First-principles data

PbNbBa2O6 (P4/mmm), at 2.5 GPa | DFT (LDA) | average volume per atom: 14.7 Å³/atom